Relaxed structures from a DFT study of Ir(C2H4)2(acac) adsorbed on Ir(111) precovered with 5.6 NH per nm²

They can include metastable forms and reference structures, such as a clean host or a free molecule. Learned potentials proposed many of the starting structures, and made any amorphous part.

A slab (C9H24Ir151N9O2), relaxed in rev-vdW-DF2 with the first 100 atoms held:
195
Lattice="13.643 0 0 -6.8215 11.8152 0 0 0 30" pbc="T T F"
Ir 1.364 0.788 6
Ir 4.093 0.788 6
Ir 6.821 0.788 6
Ir 9.55 0.788 6
Ir 12.279 0.788 6
Ir 0 3.151 6
Ir 2.729 3.151 6
Ir 5.457 3.151 6
Ir 8.186 3.151 6
Ir 10.914 3.151 6
Ir -1.364 5.514 6
Ir 1.364 5.514 6
Ir 4.093 5.514 6
Ir 6.822 5.514 6
Ir 9.55 5.514 6
Ir -2.729 7.877 6
Ir 0 7.877 6
Ir 2.729 7.877 6
Ir 5.457 7.877 6
Ir 8.186 7.877 6
Ir -4.093 10.24 6
Ir -1.364 10.24 6
Ir 1.364 10.24 6
Ir 4.093 10.24 6
Ir 6.822 10.24 6
Ir 0 0 8.228
Ir 2.729 0 8.228
Ir 5.457 0 8.228
Ir 8.186 0 8.228
Ir 10.914 0 8.228
Ir -1.364 2.363 8.228
Ir 1.364 2.363 8.228
Ir 4.093 2.363 8.228
Ir 6.822 2.363 8.228
Ir 9.55 2.363 8.228
Ir -2.729 4.726 8.228
Ir 0 4.726 8.228
Ir 2.729 4.726 8.228
Ir 5.457 4.726 8.228
Ir 8.186 4.726 8.228
Ir -4.093 7.089 8.228
Ir -1.364 7.089 8.228
Ir 1.364 7.089 8.228
Ir 4.093 7.089 8.228
Ir 6.821 7.089 8.228
Ir -5.457 9.452 8.228
Ir -2.729 9.452 8.228
Ir 0 9.452 8.228
Ir 2.729 9.452 8.228
Ir 5.457 9.452 8.228
Ir 0 1.575 10.456
Ir 2.729 1.575 10.456
Ir 5.457 1.575 10.456
Ir 8.186 1.575 10.456
Ir 10.914 1.575 10.456
Ir -1.364 3.938 10.456
Ir 1.364 3.938 10.456
Ir 4.093 3.938 10.456
Ir 6.822 3.938 10.456
Ir 9.55 3.938 10.456
Ir -2.729 6.301 10.456
Ir 0 6.301 10.456
Ir 2.729 6.301 10.456
Ir 5.457 6.301 10.456
Ir 8.186 6.301 10.456
Ir -4.093 8.665 10.456
Ir -1.364 8.665 10.456
Ir 1.364 8.665 10.456
Ir 4.093 8.665 10.456
Ir 6.821 8.665 10.456
Ir -5.457 11.027 10.456
Ir -2.729 11.027 10.456
Ir 0 11.027 10.456
Ir 2.729 11.027 10.456
Ir 5.457 11.027 10.456
Ir 1.364 0.788 12.684
Ir 4.093 0.788 12.684
Ir 6.821 0.788 12.684
Ir 9.55 0.788 12.684
Ir 12.279 0.788 12.684
Ir 0 3.151 12.684
Ir 2.729 3.151 12.684
Ir 5.457 3.151 12.684
Ir 8.186 3.151 12.684
Ir 10.914 3.151 12.684
Ir -1.364 5.514 12.684
Ir 1.364 5.514 12.684
Ir 4.093 5.514 12.684
Ir 6.822 5.514 12.684
Ir 9.55 5.514 12.684
Ir -2.729 7.877 12.684
Ir 0 7.877 12.684
Ir 2.729 7.877 12.684
Ir 5.457 7.877 12.684
Ir 8.186 7.877 12.684
Ir -4.093 10.24 12.684
Ir -1.364 10.24 12.684
Ir 1.364 10.24 12.684
Ir 4.093 10.24 12.684
Ir 6.822 10.24 12.684
Ir 8.18 0.012 14.899
Ir 13.636 0.009 14.896
Ir 1.372 2.361 14.893
Ir 4.089 2.369 14.922
Ir 6.827 2.368 14.934
Ir 9.554 2.369 14.88
Ir 12.277 2.352 14.911
Ir -2.732 4.73 14.91
Ir -0.006 4.73 14.882
Ir 2.724 4.721 14.927
Ir 5.458 4.721 14.873
Ir 8.19 4.733 14.918
Ir -4.072 7.088 14.894
Ir -1.372 7.1 14.902
Ir 1.355 7.103 14.921
Ir 4.077 7.073 14.909
Ir 6.82 7.097 14.914
Ir 5.461 9.443 14.893
Ir -5.455 9.467 14.901
Ir -2.73 9.454 14.923
Ir -0.013 9.455 14.915
Ir 2.719 9.459 14.91
Ir -4.105 11.808 14.907
Ir -1.364 11.807 14.891
Ir 4.086 11.803 14.913
Ir 0.005 6.304 17.04
Ir 5.474 1.521 17.104
Ir 10.94 1.538 17.119
Ir -1.445 3.895 17.099
Ir 1.388 3.953 17.14
Ir 4.058 3.954 17.136
Ir 9.575 4.004 17.146
Ir 2.668 6.308 17.145
Ir 5.436 6.3 17.108
Ir 8.229 6.323 17.11
Ir 4.091 8.621 17.052
Ir -4.084 8.681 17.119
Ir -2.715 10.976 17.148
Ir -0.007 11.022 17.127
Ir 5.43 10.999 17.113
Ir -0.059 1.586 17.226
Ir 2.785 1.623 17.249
Ir 6.793 3.953 17.199
Ir -2.63 6.252 17.212
Ir -1.429 8.669 17.174
Ir -5.45 10.993 17.25
Ir 2.784 10.97 17.237
Ir 8.145 1.589 17.286
Ir 1.367 8.576 17.272
Ir 6.758 8.598 17.259
N 4.186 0.731 18.43
N 1.364 0.813 18.421
N 9.623 0.79 18.432
N -0.048 3.259 18.389
N 8.225 3.255 18.442
N 5.377 4.769 18.422
N 8.252 7.831 18.424
N 1.3 10.223 18.392
N 6.715 10.229 18.438
O -0.33 6.187 19.072
C -1.697 6.613 19.178
C -1.823 8.105 19.271
H 1.358 0.821 19.447
H -0.105 3.232 19.413
H 5.379 4.785 19.448
H 4.352 7.21 19.38
H 8.228 7.83 19.449
H -2.872 8.389 19.429
H 1.261 10.22 19.419
H 4.181 0.769 19.454
H 9.652 0.79 19.457
H 8.208 3.271 19.467
H 6.704 10.243 19.464
Ir 1.567 7.124 19.632
H 3.161 9.339 19.779
H 1.126 4.538 20.084
H -2.277 4.757 20.125
C -0.978 8.935 20.096
C 3.645 7.282 20.21
H -2.541 10.431 20.189
C -2.379 5.838 20.295
H -3.452 6.08 20.324
C 2.967 8.494 20.448
O 0.213 8.699 20.457
H -0.884 11.049 20.503
H 2.857 4.84 20.575
C 1.832 5.214 20.561
C -1.574 10.206 20.657
H 3.852 6.609 21.049
H -1.932 6.098 21.275
C 1.356 6.147 21.525
H 2.624 8.753 21.456
H -1.71 10.071 21.744
H 0.303 6.133 21.816
H 2.03 6.549 22.289

A slab (C9H24Ir151N9O2), relaxed in rev-vdW-DF2 with the first 100 atoms held:
195
Lattice="13.643 0 0 -6.8215 11.8152 0 0 0 35" pbc="T T F"
Ir 1.364 0.788 6
Ir 4.093 0.788 6
Ir 6.821 0.788 6
Ir 9.55 0.788 6
Ir 12.279 0.788 6
Ir 0 3.151 6
Ir 2.729 3.151 6
Ir 5.457 3.151 6
Ir 8.186 3.151 6
Ir 10.914 3.151 6
Ir -1.364 5.514 6
Ir 1.364 5.514 6
Ir 4.093 5.514 6
Ir 6.822 5.514 6
Ir 9.55 5.514 6
Ir -2.729 7.877 6
Ir 0 7.877 6
Ir 2.729 7.877 6
Ir 5.457 7.877 6
Ir 8.186 7.877 6
Ir -4.093 10.24 6
Ir -1.364 10.24 6
Ir 1.364 10.24 6
Ir 4.093 10.24 6
Ir 6.822 10.24 6
Ir 0 0 8.228
Ir 2.729 0 8.228
Ir 5.457 0 8.228
Ir 8.186 0 8.228
Ir 10.914 0 8.228
Ir -1.364 2.363 8.228
Ir 1.364 2.363 8.228
Ir 4.093 2.363 8.228
Ir 6.822 2.363 8.228
Ir 9.55 2.363 8.228
Ir -2.729 4.726 8.228
Ir 0 4.726 8.228
Ir 2.729 4.726 8.228
Ir 5.457 4.726 8.228
Ir 8.186 4.726 8.228
Ir -4.093 7.089 8.228
Ir -1.364 7.089 8.228
Ir 1.364 7.089 8.228
Ir 4.093 7.089 8.228
Ir 6.821 7.089 8.228
Ir -5.457 9.452 8.228
Ir -2.729 9.452 8.228
Ir 0 9.452 8.228
Ir 2.729 9.452 8.228
Ir 5.457 9.452 8.228
Ir 0 1.575 10.456
Ir 2.729 1.575 10.456
Ir 5.457 1.575 10.456
Ir 8.186 1.575 10.456
Ir 10.914 1.575 10.456
Ir -1.364 3.938 10.456
Ir 1.364 3.938 10.456
Ir 4.093 3.938 10.456
Ir 6.822 3.938 10.456
Ir 9.55 3.938 10.456
Ir -2.729 6.301 10.456
Ir 0 6.301 10.456
Ir 2.729 6.301 10.456
Ir 5.457 6.301 10.456
Ir 8.186 6.301 10.456
Ir -4.093 8.665 10.456
Ir -1.364 8.665 10.456
Ir 1.364 8.665 10.456
Ir 4.093 8.665 10.456
Ir 6.821 8.665 10.456
Ir -5.457 11.027 10.456
Ir -2.729 11.027 10.456
Ir 0 11.027 10.456
Ir 2.729 11.027 10.456
Ir 5.457 11.027 10.456
Ir 1.364 0.788 12.684
Ir 4.093 0.788 12.684
Ir 6.821 0.788 12.684
Ir 9.55 0.788 12.684
Ir 12.279 0.788 12.684
Ir 0 3.151 12.684
Ir 2.729 3.151 12.684
Ir 5.457 3.151 12.684
Ir 8.186 3.151 12.684
Ir 10.914 3.151 12.684
Ir -1.364 5.514 12.684
Ir 1.364 5.514 12.684
Ir 4.093 5.514 12.684
Ir 6.822 5.514 12.684
Ir 9.55 5.514 12.684
Ir -2.729 7.877 12.684
Ir 0 7.877 12.684
Ir 2.729 7.877 12.684
Ir 5.457 7.877 12.684
Ir 8.186 7.877 12.684
Ir -4.093 10.24 12.684
Ir -1.364 10.24 12.684
Ir 1.364 10.24 12.684
Ir 4.093 10.24 12.684
Ir 6.822 10.24 12.684
Ir 13.639 0 14.848
Ir 2.734 -0.001 14.923
Ir 8.187 0.008 14.894
Ir -1.36 2.355 14.934
Ir 1.366 2.36 14.931
Ir 4.091 2.372 14.891
Ir 6.814 2.36 14.919
Ir 9.55 2.367 14.872
Ir -0.001 4.727 14.858
Ir 2.725 4.736 14.928
Ir 5.454 4.724 14.851
Ir 8.185 4.718 14.921
Ir 10.917 4.717 14.914
Ir -4.091 7.096 14.89
Ir -1.369 7.083 14.927
Ir 1.355 7.095 14.918
Ir 4.101 7.088 14.895
Ir 6.829 7.075 14.899
Ir -0.002 9.439 14.926
Ir -5.453 9.455 14.909
Ir -2.725 9.458 14.878
Ir 2.733 9.455 14.883
Ir 5.456 9.455 14.919
Ir -1.36 11.807 14.917
Ir 4.092 11.812 14.93
Ir -0.001 1.559 17.132
Ir 8.151 1.604 17.131
Ir 10.896 1.576 17.122
Ir -1.315 3.913 17.129
Ir 6.779 3.909 17.12
Ir -2.732 6.292 17.145
Ir -0.034 6.311 17.148
Ir 2.731 6.311 17.122
Ir 5.501 6.31 17.14
Ir -1.377 8.625 17.136
Ir 6.825 8.615 17.059
Ir -4.132 8.698 17.145
Ir -5.503 11.003 17.133
Ir 0.044 11.036 17.121
Ir 5.499 1.539 17.157
Ir 2.742 1.608 17.156
Ir 1.42 3.909 17.161
Ir 9.552 3.941 17.234
Ir 4.063 3.975 17.163
Ir 8.192 6.337 17.156
Ir 4.161 8.654 17.173
Ir -2.737 11.02 17.223
Ir 2.758 11.027 17.158
Ir 5.403 11.001 17.162
Ir 1.318 8.637 17.3
N 4.099 0.842 18.435
N 9.535 2.289 18.431
N 0.04 4.723 18.392
N 5.468 4.734 18.393
N 9.538 5.575 18.442
N 2.804 7.833 18.433
N -2.727 9.374 18.429
N 1.371 10.32 18.443
N 6.791 11.797 18.398
H 0.046 4.708 19.416
H 5.516 4.776 19.418
H 6.786 11.809 19.422
H 4.106 0.846 19.459
H 9.528 2.269 19.456
H 9.521 5.579 19.468
H 2.795 7.835 19.459
H -2.731 9.354 19.453
H 1.357 10.345 19.467
H 7.73 8.303 20.015
H 6.109 8.995 20.193
H 3.156 5.426 20.257
H 4.779 7.103 20.3
C 6.942 8.547 20.752
H 3.515 3.883 21.082
C 5.333 6.653 21.125
C 3.462 4.974 21.21
C 6.534 7.297 21.477
H 7.364 9.268 21.467
C 4.787 5.498 21.704
H 2.691 5.173 21.972
O 7.367 6.897 22.375
O 5.307 4.813 22.666
H 9.631 5.776 22.89
Ir 7.105 5.241 23.544
H 6.512 2.623 23.561
C 9.196 5.276 23.763
H 9.631 4.299 23.985
C 7.084 3.253 24.25
H 8.073 2.86 24.501
H 8.608 7.143 24.715
C 8.606 6.052 24.791
H 5.306 4.119 25.158
C 6.4 4.092 25.162
H 8.582 5.674 25.817
H 6.855 4.361 26.119

A slab (H9Ir150N9), relaxed in rev-vdW-DF2 with the first 100 atoms held:
168
Lattice="13.643 0 0 -6.8215 11.8152 0 0 0 30" pbc="T T F"
Ir 1.364 0.788 6
Ir 4.093 0.788 6
Ir 6.821 0.788 6
Ir 9.55 0.788 6
Ir 12.279 0.788 6
Ir 0 3.151 6
Ir 2.729 3.151 6
Ir 5.457 3.151 6
Ir 8.186 3.151 6
Ir 10.914 3.151 6
Ir -1.364 5.514 6
Ir 1.364 5.514 6
Ir 4.093 5.514 6
Ir 6.822 5.514 6
Ir 9.55 5.514 6
Ir -2.729 7.877 6
Ir 0 7.877 6
Ir 2.729 7.877 6
Ir 5.457 7.877 6
Ir 8.186 7.877 6
Ir -4.093 10.24 6
Ir -1.364 10.24 6
Ir 1.364 10.24 6
Ir 4.093 10.24 6
Ir 6.822 10.24 6
Ir 0 0 8.228
Ir 2.729 0 8.228
Ir 5.457 0 8.228
Ir 8.186 0 8.228
Ir 10.914 0 8.228
Ir -1.364 2.363 8.228
Ir 1.364 2.363 8.228
Ir 4.093 2.363 8.228
Ir 6.822 2.363 8.228
Ir 9.55 2.363 8.228
Ir -2.729 4.726 8.228
Ir 0 4.726 8.228
Ir 2.729 4.726 8.228
Ir 5.457 4.726 8.228
Ir 8.186 4.726 8.228
Ir -4.093 7.089 8.228
Ir -1.364 7.089 8.228
Ir 1.364 7.089 8.228
Ir 4.093 7.089 8.228
Ir 6.821 7.089 8.228
Ir -5.457 9.452 8.228
Ir -2.729 9.452 8.228
Ir 0 9.452 8.228
Ir 2.729 9.452 8.228
Ir 5.457 9.452 8.228
Ir 0 1.575 10.456
Ir 2.729 1.575 10.456
Ir 5.457 1.575 10.456
Ir 8.186 1.575 10.456
Ir 10.914 1.575 10.456
Ir -1.364 3.938 10.456
Ir 1.364 3.938 10.456
Ir 4.093 3.938 10.456
Ir 6.822 3.938 10.456
Ir 9.55 3.938 10.456
Ir -2.729 6.301 10.456
Ir 0 6.301 10.456
Ir 2.729 6.301 10.456
Ir 5.457 6.301 10.456
Ir 8.186 6.301 10.456
Ir -4.093 8.665 10.456
Ir -1.364 8.665 10.456
Ir 1.364 8.665 10.456
Ir 4.093 8.665 10.456
Ir 6.821 8.665 10.456
Ir -5.457 11.027 10.456
Ir -2.729 11.027 10.456
Ir 0 11.027 10.456
Ir 2.729 11.027 10.456
Ir 5.457 11.027 10.456
Ir 1.364 0.788 12.684
Ir 4.093 0.788 12.684
Ir 6.821 0.788 12.684
Ir 9.55 0.788 12.684
Ir 12.279 0.788 12.684
Ir 0 3.151 12.684
Ir 2.729 3.151 12.684
Ir 5.457 3.151 12.684
Ir 8.186 3.151 12.684
Ir 10.914 3.151 12.684
Ir -1.364 5.514 12.684
Ir 1.364 5.514 12.684
Ir 4.093 5.514 12.684
Ir 6.822 5.514 12.684
Ir 9.55 5.514 12.684
Ir -2.729 7.877 12.684
Ir 0 7.877 12.684
Ir 2.729 7.877 12.684
Ir 5.457 7.877 12.684
Ir 8.186 7.877 12.684
Ir -4.093 10.24 12.684
Ir -1.364 10.24 12.684
Ir 1.364 10.24 12.684
Ir 4.093 10.24 12.684
Ir 6.822 10.24 12.684
Ir -0.006 0.014 14.908
Ir 8.183 0.013 14.909
Ir 1.371 2.362 14.908
Ir 4.09 2.365 14.927
Ir 6.825 2.367 14.935
Ir 9.555 2.365 14.883
Ir 12.281 2.354 14.929
Ir -0.003 4.721 14.885
Ir 2.725 4.714 14.908
Ir 5.458 4.72 14.878
Ir 8.183 4.726 14.919
Ir 10.908 4.716 14.901
Ir -4.096 7.095 14.878
Ir -1.371 7.089 14.884
Ir 1.361 7.098 14.883
Ir 4.095 7.083 14.896
Ir 6.815 7.096 14.915
Ir 5.465 9.45 14.902
Ir -5.454 9.467 14.914
Ir -2.737 9.462 14.909
Ir -0.003 9.459 14.882
Ir 2.73 9.465 14.911
Ir -4.104 11.81 14.912
Ir -1.362 11.809 14.897
Ir 4.091 11.806 14.92
Ir 5.471 1.516 17.106
Ir 10.94 1.546 17.127
Ir -1.429 3.958 17.139
Ir 4.05 3.963 17.135
Ir 9.584 4.004 17.149
Ir -2.678 6.261 17.065
Ir 2.669 6.318 17.053
Ir 5.418 6.312 17.131
Ir 8.216 6.326 17.102
Ir -0.004 6.366 17.064
Ir -1.42 8.628 17.068
Ir 1.345 8.602 17.148
Ir 4.082 8.608 17.076
Ir -0.005 10.997 17.149
Ir 5.434 11.002 17.123
Ir -0.061 1.615 17.247
Ir 1.387 4.003 17.165
Ir 6.788 3.957 17.198
Ir -4.032 8.676 17.175
Ir -2.696 10.946 17.17
Ir 2.788 1.623 17.256
Ir 8.139 1.58 17.291
Ir 6.767 8.601 17.267
Ir -5.441 10.993 17.254
Ir 2.78 10.957 17.252
N 4.192 0.712 18.432
N 1.364 0.817 18.425
N 9.619 0.783 18.435
N -0.031 3.296 18.411
N 8.225 3.255 18.434
N 5.372 4.77 18.423
N 8.273 7.829 18.421
N 1.307 10.144 18.412
N 6.723 10.233 18.442
H -0.045 3.304 19.436
H 5.358 4.791 19.448
H 8.278 7.81 19.445
H 1.296 10.13 19.435
H 4.202 0.723 19.456
H 1.375 0.818 19.451
H 9.643 0.792 19.46
H 8.218 3.278 19.459
H 6.717 10.246 19.467
